Calculated properties

a-GaZnO (Ga:Zn = 5:1), Ga atom (with a share of the trapped electrons; neighbours O at 1.87, 1.90 and 1.91 Å; nearest metal Ga at 2.65 Å; 1.56 Å from the defect) at an O vacancy (charge 0; the missing O was bonded to 3 Ga; nearest metals Ga at 1.5 Å, Ga at 1.6 Å, Ga at 2.2 Å, Ga at 3.1 Å and Zn at 3.5 Å); HSE06 ΔSCF on r²SCAN geometries (remark: not checked against measurements; a learned potential made the glass); core-level Ga 2p binding-energy shift (relative to its element's mean in the defect-free film): -1.06 eV
amorphous Ga-Zn oxide (Ga:Zn = 1:2), Ga atom (with a share of the trapped electrons; neighbours O at 1.93, 1.96 and 2.01 Å; nearest metal Zn at 2.57 Å; 1.7 Å from the defect) at an O vacancy holding one H (charge -1; as H on metal; the missing O was bonded to 1 Ga and 3 Zn; nearest metals Zn at 1.3 Å, Ga at 1.7 Å, Zn at 2.0 Å, Zn at 2.1 Å and Zn at 3.2 Å); LAK ΔSCF on r²SCAN geometries (remark: not checked against measurements; a learned potential made the glass; it may ionize in a larger cell; metals trap two of the electrons, and in HSE06 such forms are almost never as stable as charge +1; without the cell's charged background, about 0.2 eV higher per unit of positive charge); core-level Ga 2p binding-energy shift (relative to its element's mean in the defect-free film): -0.65 eV
In-Ga-Zn oxide (amorphous, 3:2:1 metal atomic ratio), Ga atom (neighbours O at 1.98, 2.01, 2.03, 2.07 and 2.32 Å; H at 1.59 Å; nearest metal In at 3.20 Å; 1.59 Å from the defect) at interstitial H (charge -1; as H on metal; nearest metals Ga at 1.6 Å, Ga at 2.9 Å, In at 3.0 Å, Zn at 3.5 Å and Ga at 3.5 Å); LAK ΔSCF on r²SCAN geometries (remark: not checked against measurements; a learned potential made the glass; usually not the lowest form at this charge; without the cell's charged background, about 0.2 eV higher per unit of positive charge); core-level Ga 2p binding-energy shift (relative to its element's mean in the defect-free film): -0.39 eV
a-GaZnO (Ga:Zn = 1:1), Ga atom (with a share of the trapped electrons; neighbours O at 1.86, 1.91 and 1.91 Å; nearest metal Zn at 2.57 Å; 1.55 Å from the defect) at an O vacancy (charge 0; the missing O was bonded to 1 Ga and 2 Zn; nearest metals Ga at 1.5 Å, Zn at 1.6 Å, Zn at 1.7 Å, Zn at 3.5 Å and Zn at 3.6 Å); HSE06 ΔSCF on r²SCAN geometries (remark: not checked against measurements; a learned potential made the glass); core-level Ga 2p binding-energy shift (relative to its element's mean in the defect-free film): -0.16 eV
a-InGaZnO4 obtained at a quenching rate of 3 K ps⁻¹, Ga atom (neighbours O at 1.78, 1.83, 1.85 and 1.95 Å; nearest metal Ga at 3.00 Å; 3.45 Å from the defect) at interstitial H (charge +1; as a hydroxyl; nearest metals In at 2.6 Å, In at 2.6 Å, In at 2.6 Å, Zn at 2.7 Å and Zn at 3.0 Å); HSE06 ΔSCF on r²SCAN geometries (remark: not checked against measurements; a learned potential made the glass; without the cell's charged background, about 0.2 eV higher per unit of positive charge); core-level Ga 2p binding-energy shift (relative to its element's mean in the defect-free film): 0.17 eV
gallium(III) phosphide, complex of P-site S and P-site N, charge +1, atom: Ga with 1 N at 2.02 Å, 2 P at 2.37 Å and 1 S at 2.52 Å, 2.0 Å from the defect; HSE06 ΔSCF on r²SCAN geometries (remark: such values missed their lab check, which had only other elements; one k-point can split like atoms by about 0.3 eV); core-level Ga 2p binding-energy shift (relative to the perfect crystal): 0.97 eV
In-Ga-Zn oxide (amorphous, 1:4:1 metal atomic ratio), Ga atom (with a share of the trapped electrons; neighbours O at 1.88, 1.92 and 1.94 Å; nearest metal Ga at 2.56 Å; 1.84 Å from the defect) at an O vacancy holding one H (charge -1; as H on metal; the missing O was bonded to 3 Ga and 1 Zn; nearest metals Ga at 1.5 Å, Ga at 1.8 Å, Zn at 2.2 Å, Ga at 2.4 Å and Zn at 3.4 Å); LAK ΔSCF on r²SCAN geometries (remark: not checked against measurements; a learned potential made the glass; it may ionize in a larger cell; metals trap two of the electrons, and in HSE06 such forms are almost never as stable as charge +1; without the cell's charged background, about 0.2 eV higher per unit of positive charge); core-level Ga 2p binding-energy shift (relative to its element's mean in the defect-free film): -0.90 eV
polar-oriented GaN with SiO2 overlayers, Ga atom (bonded to 1 F at 1.76 Å and 3 N at 1.91 to 1.94 Å; bonded to the added F; 0.9 Å into the GaN from the interface at the Ga face (0001) of GaN) at a Ga dangling bond (backed by three N) with added F (charge 0; at the interface at the Ga face (0001) of GaN) in a stack; HSE06 ΔSCF (remark: atoms' shifts narrowly missed their lab check; one small model of the interface); core-level Ga 2p binding-energy shift (relative to the mean line inside the GaN without the defect): -0.26 eV